Relaxed structures from a DFT study of CH3CH(CH2)NC(CH3)NCH(CH3)CH3 adsorbed on Co/Si-terminated CoSi(100) precovered with 15.4 Si per nm²

They can include metastable forms and reference structures, such as a clean host or a free molecule. Learned potentials proposed many of the starting structures, and made any amorphous part.

A slab (C8Co64H16N2Si88), relaxed in rev-vdW-DF2 with the first 64 atoms held:
178
Lattice="12.4992 0 0 0 12.4992 0 0 0 27.5" pbc="T T F"
Co 0 2.219 6
Co 6.25 2.219 6
Co 3.125 5.344 6
Co 9.374 5.344 6
Co 0 8.469 6
Co 6.25 8.469 6
Co 3.125 11.594 6
Co 9.374 11.594 6
Si 0.983 0 6.055
Si 7.232 0 6.055
Si 4.107 3.125 6.055
Si 10.357 3.125 6.055
Si 0.983 6.25 6.055
Si 7.232 6.25 6.055
Si 4.107 9.374 6.055
Si 10.357 9.374 6.055
Si 4.687 0.58 6.874
Si 10.937 0.58 6.874
Co 2.468 1.562 6.929
Co 8.718 1.562 6.929
Si 1.562 3.704 6.874
Si 7.812 3.704 6.874
Co 5.593 4.687 6.929
Co 11.842 4.687 6.929
Si 4.687 6.829 6.874
Si 10.937 6.829 6.874
Co 2.468 7.812 6.929
Co 8.718 7.812 6.929
Si 1.562 9.954 6.874
Si 7.812 9.954 6.874
Co 5.593 10.937 6.929
Co 11.842 10.937 6.929
Co 4.687 2.468 8.21
Co 10.937 2.468 8.21
Co 1.562 5.593 8.21
Co 7.812 5.593 8.21
Co 4.687 8.718 8.21
Co 10.937 8.718 8.21
Co 1.562 11.842 8.21
Co 7.812 11.842 8.21
Si 0.58 1.562 8.264
Si 6.829 1.562 8.264
Si 3.704 4.687 8.264
Si 9.954 4.687 8.264
Si 0.58 7.812 8.264
Si 6.829 7.812 8.264
Si 3.704 10.937 8.264
Si 9.954 10.937 8.264
Co 5.344 0 9.138
Co 11.594 0 9.138
Si 3.125 0.983 9.084
Si 9.374 0.983 9.084
Co 2.219 3.125 9.138
Co 8.469 3.125 9.138
Si 0 4.107 9.084
Si 6.25 4.107 9.084
Co 5.344 6.25 9.138
Co 11.594 6.25 9.138
Si 3.125 7.232 9.084
Si 9.374 7.232 9.084
Co 2.219 9.374 9.138
Co 8.469 9.374 9.138
Si 0 10.357 9.084
Si 6.25 10.357 9.084
Co 6.252 2.229 10.429
Co 12.493 2.211 10.426
Co 3.124 5.327 10.421
Co 9.376 5.343 10.445
Co -0.001 8.464 10.426
Co 6.251 8.457 10.423
Co 3.123 11.584 10.415
Co 9.386 11.597 10.43
Si 7.232 0.016 10.486
Si 4.119 3.121 10.496
Si 10.354 3.129 10.501
Si 0.975 6.236 10.474
Si 7.236 6.246 10.498
Si 4.116 9.372 10.477
Si 10.364 9.39 10.505
Si 0.969 12.489 10.478
Si 4.714 0.581 11.285
Si 10.924 0.574 11.326
Co 2.485 1.544 11.287
Co 8.714 1.567 11.325
Si 1.559 3.692 11.276
Si 7.813 3.717 11.31
Si 4.704 6.815 11.285
Si 10.953 6.831 11.306
Co 2.488 7.792 11.28
Co 8.737 7.812 11.318
Si 1.559 9.946 11.281
Si 7.813 9.956 11.281
Co 5.602 10.927 11.327
Co 5.617 4.68 11.369
Co 11.834 4.692 11.395
Co 11.822 10.946 11.429
Co 7.802 11.848 12.604
Si 0.613 1.529 12.716
Co 4.708 2.44 12.69
Co 10.984 2.431 12.679
Si 3.722 4.634 12.73
Co 1.548 5.554 12.66
Co 7.81 5.645 12.727
Si 0.629 7.785 12.719
Co 4.728 8.698 12.658
Co 11.015 8.698 12.7
Si 3.73 10.895 12.715
Co 1.558 11.811 12.653
Si 9.956 4.661 12.799
Si 6.828 7.798 12.772
Si 9.932 10.953 12.838
Si 6.827 1.518 12.899
Si 3.133 0.828 13.36
Si 3.115 7.095 13.352
Si 9.438 7.193 13.418
Co 2.297 9.268 13.442
Si 9.323 0.943 13.492
Co 2.255 3.025 13.453
Co 8.46 3.051 13.472
Si 0.061 4.002 13.53
Si 6.315 3.997 13.527
Co 8.475 9.306 13.467
Si 6.31 10.249 13.513
Co 5.275 12.371 13.535
Co 5.237 6.148 13.578
Si 0.092 10.288 13.563
Co 11.535 0.007 13.705
Co 11.577 6.212 13.692
Si 3.98 8.865 14.989
Si 11.543 2.339 15.07
Si 3.69 2.455 15.124
Si 1.524 5.632 15.075
Si 7.808 6.375 15.138
Si 11.681 8.537 15.08
Si 1.565 11.854 15.069
Si 9.454 3.404 15.467
Si 10.2 5.646 15.489
Si 7.516 8.673 15.53
Si 9.636 9.591 15.47
Si 10.252 11.861 15.515
Si 3.896 0.135 15.597
Si 1.389 3.311 15.646
Si 3.8 6.577 15.635
Si 1.444 9.531 15.621
Si 6.102 11.699 15.561
Si 5.793 5.38 15.705
Si 12.263 0.419 16.218
Si 12.21 6.616 16.279
Si 8.148 0.079 16.405
Si 5.559 3.207 16.354
Si 7.695 2.342 16.588
Si 5.602 9.626 16.6
H 3.495 4.026 17.677
H 10.089 1.832 18.154
N 5.235 3.068 18.157
C 8.166 12.291 18.325
N 7.329 2.107 18.418
H 2.908 1.761 18.525
C 3.948 3.668 18.62
H 9.002 11.64 18.627
H 7.232 11.762 18.586
C 6.157 2.486 18.948
H 4.833 5.618 18.986
C 8.237 1.135 19.089
C 9.655 1.702 19.158
C 2.951 2.648 19.176
H 1.948 3.1 19.179
C 4.141 4.919 19.479
H 3.172 5.43 19.59
H 10.306 1.01 19.712
H 9.662 2.679 19.662
H 7.886 0.973 20.117
H 3.177 2.322 20.2
C 5.894 2.235 20.408
H 4.523 4.706 20.487
H 5.677 1.167 20.574
H 5.043 2.808 20.771
H 6.774 2.5 21.008

A slab (C8Co64H16N2Si88), relaxed in rev-vdW-DF2 with the first 64 atoms held:
178
Lattice="12.4992 0 0 0 12.4992 0 0 0 27.5" pbc="T T F"
Co 0 2.219 6
Co 6.25 2.219 6
Co 3.125 5.344 6
Co 9.374 5.344 6
Co 0 8.469 6
Co 6.25 8.469 6
Co 3.125 11.594 6
Co 9.374 11.594 6
Si 0.983 0 6.055
Si 7.232 0 6.055
Si 4.107 3.125 6.055
Si 10.357 3.125 6.055
Si 0.983 6.25 6.055
Si 7.232 6.25 6.055
Si 4.107 9.374 6.055
Si 10.357 9.374 6.055
Si 4.687 0.58 6.874
Si 10.937 0.58 6.874
Co 2.468 1.562 6.929
Co 8.718 1.562 6.929
Si 1.562 3.704 6.874
Si 7.812 3.704 6.874
Co 5.593 4.687 6.929
Co 11.842 4.687 6.929
Si 4.687 6.829 6.874
Si 10.937 6.829 6.874
Co 2.468 7.812 6.929
Co 8.718 7.812 6.929
Si 1.562 9.954 6.874
Si 7.812 9.954 6.874
Co 5.593 10.937 6.929
Co 11.842 10.937 6.929
Co 4.687 2.468 8.21
Co 10.937 2.468 8.21
Co 1.562 5.593 8.21
Co 7.812 5.593 8.21
Co 4.687 8.718 8.21
Co 10.937 8.718 8.21
Co 1.562 11.842 8.21
Co 7.812 11.842 8.21
Si 0.58 1.562 8.264
Si 6.829 1.562 8.264
Si 3.704 4.687 8.264
Si 9.954 4.687 8.264
Si 0.58 7.812 8.264
Si 6.829 7.812 8.264
Si 3.704 10.937 8.264
Si 9.954 10.937 8.264
Co 5.344 0 9.138
Co 11.594 0 9.138
Si 3.125 0.983 9.084
Si 9.374 0.983 9.084
Co 2.219 3.125 9.138
Co 8.469 3.125 9.138
Si 0 4.107 9.084
Si 6.25 4.107 9.084
Co 5.344 6.25 9.138
Co 11.594 6.25 9.138
Si 3.125 7.232 9.084
Si 9.374 7.232 9.084
Co 2.219 9.374 9.138
Co 8.469 9.374 9.138
Si 0 10.357 9.084
Si 6.25 10.357 9.084
Co 6.252 2.227 10.43
Co 12.495 2.211 10.427
Co 3.123 5.325 10.421
Co 9.378 5.342 10.446
Co 6.25 8.458 10.421
Co 12.497 8.463 10.426
Co 3.124 11.585 10.415
Co 9.385 11.597 10.43
Si 7.232 0.016 10.489
Si 4.119 3.118 10.494
Si 10.355 3.129 10.502
Si 0.974 6.234 10.475
Si 7.236 6.246 10.495
Si 4.115 9.373 10.476
Si 10.364 9.389 10.504
Si 0.97 12.491 10.476
Si 4.715 0.579 11.288
Si 10.924 0.576 11.325
Co 2.487 1.544 11.291
Co 8.713 1.568 11.329
Si 1.56 3.691 11.28
Si 7.813 3.717 11.309
Si 4.702 6.814 11.283
Si 10.953 6.832 11.308
Co 2.487 7.791 11.279
Co 8.737 7.812 11.316
Si 1.558 9.947 11.277
Si 7.81 9.959 11.277
Co 5.601 10.928 11.329
Co 5.615 4.679 11.364
Co 11.836 4.691 11.398
Co 11.822 10.947 11.424
Co 1.56 11.814 12.648
Co 7.802 11.85 12.612
Si 0.614 1.531 12.718
Co 4.708 2.435 12.691
Co 10.985 2.429 12.681
Si 3.72 4.634 12.726
Co 1.548 5.553 12.663
Co 7.809 5.646 12.723
Si 0.628 7.785 12.719
Co 4.725 8.694 12.655
Co 11.014 8.703 12.705
Si 3.73 10.896 12.717
Si 9.957 4.66 12.8
Si 6.825 7.797 12.764
Si 9.932 10.954 12.825
Si 6.827 1.516 12.9
Si 3.133 0.825 13.366
Si 3.114 7.094 13.354
Si 9.436 7.193 13.417
Co 2.292 9.272 13.433
Si 9.324 0.947 13.497
Co 2.263 3.02 13.46
Co 8.456 3.055 13.475
Si 0.065 4.003 13.539
Si 6.313 3.992 13.515
Co 8.47 9.308 13.457
Si 6.309 10.248 13.513
Co 5.24 6.14 13.575
Si 0.095 10.292 13.558
Co 5.278 12.365 13.553
Co 11.534 0.004 13.705
Co 11.576 6.215 13.69
Si 3.952 8.861 14.987
Si 11.543 2.361 15.075
Si 3.743 2.472 15.107
Si 1.524 5.628 15.084
Si 7.784 6.365 15.117
Si 11.703 8.537 15.087
Si 1.551 11.873 15.067
Si 9.644 9.582 15.428
Si 9.449 3.407 15.475
Si 10.189 5.652 15.482
Si 7.515 8.664 15.513
Si 10.25 11.86 15.51
Si 3.884 0.154 15.611
Si 3.788 6.578 15.643
Si 1.449 9.551 15.621
Si 6.053 11.66 15.601
Si 1.416 3.308 15.658
Si 5.773 5.37 15.696
Si 12.255 0.442 16.216
Si 8.117 0.13 16.342
Si 12.202 6.608 16.281
Si 5.488 3.252 16.485
Si 7.666 2.369 16.577
Si 5.584 9.572 16.6
H 8.746 10.481 17.779
H 7.481 4.821 18.175
N 8.206 12.406 18.197
N 7.444 2.082 18.417
C 5.212 3.091 18.378
H 4.68 2.14 18.559
H 10.783 11.652 18.583
C 8.683 11.084 18.703
H 4.579 3.907 18.761
C 7.817 0.923 18.982
C 6.575 3.065 19.114
C 7.254 4.432 19.181
H 6.66 10.449 19.225
C 10.102 11.131 19.272
H 10.472 10.102 19.399
H 7.93 9.263 19.56
C 7.689 10.336 19.598
H 8.201 4.37 19.736
H 6.597 5.16 19.68
H 6.397 2.717 20.141
H 10.158 11.627 20.251
C 7.791 0.8 20.483
H 7.727 10.645 20.651
H 8.506 0.054 20.832
H 6.791 0.497 20.832
H 8.042 1.761 20.946

A slab (C8Co64H16N2Si88), relaxed in rev-vdW-DF2 with the first 64 atoms held:
178
Lattice="12.4992 0 0 0 12.4992 0 0 0 27.5" pbc="T T F"
Co 0 2.219 6
Co 6.25 2.219 6
Co 3.125 5.344 6
Co 9.374 5.344 6
Co 0 8.469 6
Co 6.25 8.469 6
Co 3.125 11.594 6
Co 9.374 11.594 6
Si 0.983 0 6.055
Si 7.232 0 6.055
Si 4.107 3.125 6.055
Si 10.357 3.125 6.055
Si 0.983 6.25 6.055
Si 7.232 6.25 6.055
Si 4.107 9.374 6.055
Si 10.357 9.374 6.055
Si 4.687 0.58 6.874
Si 10.937 0.58 6.874
Co 2.468 1.562 6.929
Co 8.718 1.562 6.929
Si 1.562 3.704 6.874
Si 7.812 3.704 6.874
Co 5.593 4.687 6.929
Co 11.842 4.687 6.929
Si 4.687 6.829 6.874
Si 10.937 6.829 6.874
Co 2.468 7.812 6.929
Co 8.718 7.812 6.929
Si 1.562 9.954 6.874
Si 7.812 9.954 6.874
Co 5.593 10.937 6.929
Co 11.842 10.937 6.929
Co 4.687 2.468 8.21
Co 10.937 2.468 8.21
Co 1.562 5.593 8.21
Co 7.812 5.593 8.21
Co 4.687 8.718 8.21
Co 10.937 8.718 8.21
Co 1.562 11.842 8.21
Co 7.812 11.842 8.21
Si 0.58 1.562 8.264
Si 6.829 1.562 8.264
Si 3.704 4.687 8.264
Si 9.954 4.687 8.264
Si 0.58 7.812 8.264
Si 6.829 7.812 8.264
Si 3.704 10.937 8.264
Si 9.954 10.937 8.264
Co 5.344 0 9.138
Co 11.594 0 9.138
Si 3.125 0.983 9.084
Si 9.374 0.983 9.084
Co 2.219 3.125 9.138
Co 8.469 3.125 9.138
Si 0 4.107 9.084
Si 6.25 4.107 9.084
Co 5.344 6.25 9.138
Co 11.594 6.25 9.138
Si 3.125 7.232 9.084
Si 9.374 7.232 9.084
Co 2.219 9.374 9.138
Co 8.469 9.374 9.138
Si 0 10.357 9.084
Si 6.25 10.357 9.084
Co 6.248 2.21 10.425
Co 12.497 2.213 10.424
Co 3.12 5.344 10.419
Co 9.395 5.339 10.423
Co 6.254 8.469 10.43
Co 12.491 8.457 10.43
Co 3.127 11.579 10.426
Co 9.377 11.588 10.445
Si 7.238 0.001 10.485
Si 4.114 3.133 10.482
Si 10.363 3.134 10.502
Si 0.973 6.247 10.483
Si 7.238 6.259 10.47
Si 4.121 9.376 10.499
Si 10.356 9.371 10.5
Si 0.977 12.487 10.465
Si 4.705 0.583 11.293
Si 10.946 0.576 11.306
Co 2.487 1.553 11.27
Co 8.727 1.555 11.332
Si 1.557 3.71 11.277
Si 7.814 3.698 11.276
Co 5.592 4.698 11.329
Si 4.702 6.837 11.295
Si 10.938 6.814 11.322
Co 2.492 7.806 11.306
Co 8.729 7.807 11.325
Si 1.564 9.941 11.281
Si 7.825 9.949 11.301
Co 5.612 10.947 11.345
Co 11.831 4.692 11.426
Co 11.824 10.937 11.382
Co 7.813 5.581 12.578
Co 1.559 11.813 12.64
Si 0.624 1.531 12.7
Co 10.995 2.433 12.695
Co 4.72 2.489 12.671
Si 3.722 4.667 12.737
Co 1.57 5.589 12.671
Si 0.608 7.772 12.724
Co 4.743 8.698 12.701
Co 10.975 8.656 12.7
Co 7.828 11.869 12.697
Si 6.81 1.568 12.775
Si 9.937 4.666 12.826
Si 6.841 7.727 12.821
Si 3.727 10.89 12.757
Si 9.962 10.897 12.822
Si 3.125 0.862 13.327
Co 2.273 3.021 13.429
Si 3.136 7.158 13.405
Si 6.308 10.333 13.442
Si 9.427 0.93 13.453
Co 8.454 3.044 13.489
Si 0.088 4.016 13.544
Si 6.316 4.055 13.482
Si 9.341 7.118 13.47
Co 8.485 9.248 13.493
Co 2.212 9.302 13.504
Si 0.043 10.249 13.467
Co 5.261 6.135 13.595
Co 5.253 12.463 13.597
Co 11.524 6.212 13.733
Co 11.612 12.447 13.681
Si 7.507 0.024 14.966
Si 3.844 2.566 15.034
Si 1.53 11.868 15.029
Si 11.693 2.251 15.055
Si 1.462 5.549 15.065
Si 11.543 8.557 15.081
Si 5.438 9.155 15.295
Si 7.537 2.301 15.5
Si 9.637 3.263 15.495
Si 3.208 8.511 15.484
Si 7.688 8.507 15.543
Si 9.577 9.795 15.492
Si 10.135 12.061 15.478
Si 3.77 0.254 15.612
Si 1.394 3.253 15.63
Si 10.197 5.542 15.553
Si 3.786 6.209 15.592
Si 6.057 5.492 15.65
Si 1.185 9.63 15.71
Si 5.656 11.426 15.862
Si 12.227 0.343 16.264
Si 12.188 6.621 16.258
Si 5.624 3.346 16.393
Si 8.111 6.401 16.425
H 9.685 7.918 17.817
C 5.276 3.065 18.241
N 8.226 6.53 18.208
H 7.783 1.807 18.279
H 4.922 2.038 18.427
N 7.255 4.464 18.392
H 4.446 3.749 18.488
H 7.695 9.173 18.57
C 9.157 7.571 18.725
C 7.647 5.542 18.99
C 6.527 3.403 19.079
H 10.71 6.122 19.187
C 7.442 2.186 19.256
C 8.452 8.812 19.282
H 9.189 9.618 19.427
C 10.251 7.013 19.64
H 6.911 1.377 19.78
H 8.336 2.455 19.837
H 11.039 7.771 19.764
H 6.186 3.712 20.085
H 7.958 8.633 20.248
C 7.427 5.792 20.467
H 9.885 6.748 20.641
H 6.35 5.728 20.686
H 7.772 6.774 20.789
H 7.932 5.025 21.072

A slab (Co64Si88), relaxed in rev-vdW-DF2 with the first 64 atoms held:
152
Lattice="12.4992 0 0 0 12.4992 0 0 0 27.5" pbc="T T F"
Co 0 2.219 6
Co 6.25 2.219 6
Co 3.125 5.344 6
Co 9.374 5.344 6
Co 0 8.469 6
Co 6.25 8.469 6
Co 3.125 11.594 6
Co 9.374 11.594 6
Si 0.983 0 6.055
Si 7.232 0 6.055
Si 4.107 3.125 6.055
Si 10.357 3.125 6.055
Si 0.983 6.25 6.055
Si 7.232 6.25 6.055
Si 4.107 9.374 6.055
Si 10.357 9.374 6.055
Si 4.687 0.58 6.874
Si 10.937 0.58 6.874
Co 2.468 1.562 6.929
Co 8.718 1.562 6.929
Si 1.562 3.704 6.874
Si 7.812 3.704 6.874
Co 5.593 4.687 6.929
Co 11.842 4.687 6.929
Si 4.687 6.829 6.874
Si 10.937 6.829 6.874
Co 2.468 7.812 6.929
Co 8.718 7.812 6.929
Si 1.562 9.954 6.874
Si 7.812 9.954 6.874
Co 5.593 10.937 6.929
Co 11.842 10.937 6.929
Co 4.687 2.468 8.21
Co 10.937 2.468 8.21
Co 1.562 5.593 8.21
Co 7.812 5.593 8.21
Co 4.687 8.718 8.21
Co 10.937 8.718 8.21
Co 1.562 11.842 8.21
Co 7.812 11.842 8.21
Si 0.58 1.562 8.264
Si 6.829 1.562 8.264
Si 3.704 4.687 8.264
Si 9.954 4.687 8.264
Si 0.58 7.812 8.264
Si 6.829 7.812 8.264
Si 3.704 10.937 8.264
Si 9.954 10.937 8.264
Co 5.344 0 9.138
Co 11.594 0 9.138
Si 3.125 0.983 9.084
Si 9.374 0.983 9.084
Co 2.219 3.125 9.138
Co 8.469 3.125 9.138
Si 0 4.107 9.084
Si 6.25 4.107 9.084
Co 5.344 6.25 9.138
Co 11.594 6.25 9.138
Si 3.125 7.232 9.084
Si 9.374 7.232 9.084
Co 2.219 9.374 9.138
Co 8.469 9.374 9.138
Si 0 10.357 9.084
Si 6.25 10.357 9.084
Co 6.25 2.216 10.424
Co 12.495 2.21 10.426
Co 3.124 5.328 10.418
Co 9.376 5.345 10.446
Co 6.251 8.466 10.425
Co 12.495 8.46 10.425
Co 3.124 11.578 10.419
Co 9.375 11.594 10.446
Si 7.235 0 10.494
Si 4.116 3.123 10.478
Si 10.36 3.133 10.502
Si 0.974 6.24 10.472
Si 7.235 6.25 10.494
Si 4.117 9.373 10.478
Si 10.359 9.383 10.502
Si 0.974 12.489 10.472
Si 4.701 0.562 11.284
Si 10.945 0.58 11.312
Co 2.49 1.543 11.287
Co 8.726 1.569 11.328
Si 1.558 3.693 11.275
Si 7.811 3.727 11.298
Co 5.609 4.68 11.349
Si 4.701 6.812 11.285
Si 10.945 6.829 11.312
Co 2.49 7.793 11.287
Co 8.726 7.819 11.328
Si 1.558 9.942 11.275
Si 7.811 9.977 11.298
Co 5.609 10.93 11.349
Co 11.827 4.689 11.403
Co 11.827 10.938 11.403
Co 1.555 5.565 12.643
Co 1.555 11.814 12.644
Si 0.622 1.535 12.72
Co 4.706 2.428 12.657
Co 11.002 2.445 12.704
Si 3.716 4.649 12.714
Co 7.789 5.64 12.725
Si 0.622 7.784 12.718
Co 4.706 8.678 12.658
Co 11.002 8.693 12.701
Si 3.716 10.898 12.716
Co 7.788 11.889 12.726
Si 6.81 1.538 12.755
Si 9.951 4.673 12.822
Si 6.809 7.788 12.754
Si 9.951 10.921 12.821
Si 3.116 0.837 13.378
Si 9.416 0.951 13.439
Co 2.281 3.022 13.44
Si 3.117 7.086 13.377
Si 9.415 7.201 13.442
Co 2.28 9.271 13.441
Co 8.445 3.064 13.476
Si 0.088 4.029 13.543
Si 6.278 3.974 13.523
Co 8.445 9.313 13.477
Si 6.278 10.223 13.523
Si 0.088 10.278 13.543
Co 5.26 6.112 13.605
Co 5.26 12.361 13.605
Co 11.569 6.218 13.673
Co 11.568 12.466 13.671
Si 3.912 2.574 15.01
Si 3.91 8.823 15.013
Si 7.633 0.123 15.079
Si 11.629 2.387 15.107
Si 1.462 5.66 15.077
Si 7.625 6.371 15.071
Si 11.63 8.63 15.101
Si 1.462 11.911 15.078
Si 7.452 2.44 15.527
Si 9.555 3.425 15.496
Si 10.12 5.717 15.461
Si 7.451 8.687 15.526
Si 9.557 9.667 15.498
Si 10.122 11.958 15.458
Si 1.435 3.333 15.618
Si 1.434 9.583 15.619
Si 3.762 0.279 15.663
Si 3.76 6.528 15.662
Si 5.697 5.215 15.758
Si 5.7 11.466 15.755
Si 12.138 0.418 16.239
Si 12.142 6.667 16.242
Si 5.49 3.117 16.764
Si 5.492 9.368 16.762
